Simulation summary

## beta-WB, +1.6% [010] uniaxial strain
HISS+SOC results
calculated band gap: 0.00 eV
expt.: unstrained WB (β, orthorhombic Bf CrB-type, Cmcm): band gap 0 eV (metallic, no gap)

## AgMnTiTe4 (space group Imma)
DFT-HSE06 results
magnetic moment per atom: 0.00 μB/atom

## monoclinic Ga4Al2AsSb5 (space group C2), under biaxial strain of +1% in the (001) plane, other dimensions fixed
DFT-r2SCAN results
orientationally averaged effective hole mass (harmonic average): 0.101 m_0
strain energy: 2.239 meV/atom
mean in-plane stress (negative in compression): 1.317 GPa

## K2BaSiSe4 (space group I-42m)
PBEsol+D3 results
formation enthalpy: -1.24 eV/atom

## cubic Na3SbO4 (space group P-43n)
DFT-r2SCAN results
average electron effective mass: 0.43 m_0

## monoclinic Ni2Cu4SnBi7 (space group Pm)
MACE-MPA-0 (machine-learned potential) results
compression modulus: 65 GPa

## C10H8 (space group P21/c), at 1.5 GPa
r²SCAN+rVV10 results
orientationally averaged effective hole mass (harmonic average): 1.750 m_0

## tetragonal Sc5Mn4Pd (space group P4/mmm)
BEEF-vdW results
magnetic moment per atom: 1.08 μB/atom